We ran r²SCAN+rVV10 on the (110) surface plane of orthorhombic NaHgAs (Fddd) and found that its surface formation energy is 0.44 J m-2. We ran r²SCAN on the (010) surface plane of orthorhombic CsK$_{2}$LiGe$_{2}$Si$_{2}$ (Cmcm) and found that its surface formation energy is 0.30 J m-2. When the (100) surface of Sb2Te2S (Pnma) is calculated with r²SCAN+rVV10, the surface formation energy is 0.17 J m-2. When the (10-10) surface plane of hexagonal GdCo (P6$_{3}$/mmc) is calculated with r²SCAN, the surface formation energy is 1.20 J m-2. When the (100) surface of orthorhombic Ca2Si (Pnma) is calculated with r²SCAN, the surface formation energy is 0.75 J m-2. We ran r²SCAN on the (110) surface plane of triclinic Fe$_{13}$Si$_{2}$ (P-1) and found that its surface formation energy is 2.47 J m-2. We ran r²SCAN on the (11-1) surface plane of monoclinic HfTi$_{2}$Mn$_{8}$Zn (Cm) and found that its surface formation energy is 1.93 J m-2. When the (100) surface plane of cubic CsRa$_{4}$B$_{3}$N$_{6}$ (Im-3m) is calculated with r²SCAN (remark: may be polar), the surface formation energy is 1.05 J m-2.